Computed values

| crystal | symmetry | theory | bulk modulus [GPa] |
|---|---|---|---|
| BeGeAsP | I212121 | DFT (r2SCAN) | 84 |
| WNb7 | I4/mmm | DFT (r2SCAN) | 188 |
| NiLa2Sb2 | P63/mmc | r2SCAN+rVV10 | 75 |
| Al2Zn2Ba | I4/mmm | DFT (r2SCAN) | 53 |
| Bi2Ge3S6 | R3m | r2SCAN+rVV10 | 31 |
| Zn4Sr5Ba | P4/mmm | DFT (r2SCAN) | 20 |
| NiAsF | P21 | DFT (r2SCAN) | 96 |
| Pt4CrSr2Ge3 | P-4m2 | DFT (r2SCAN) | 109 |
| CdC2H3PO3·H2O | Pmn21 | r2SCAN+rVV10 | 20 |
| HgCd4O5 | C2/m | DFT (r2SCAN) | 145 |
| Ti6BaO12 | P-1 | r2SCAN+U | 125 |
| Zr5YN6 | C2/m | DFT (r2SCAN) | 246 |
| Ir2NiBa | R-3m | DFT (r2SCAN) | 103 |
| ZnPtLa | P-62m | DFT (r2SCAN) | 90 |
| Bi2SrS4 | Pnma | r2SCAN+rVV10 | 48 |
| ZrCuAl2 | R-3m | DFT (r2SCAN) | 129 |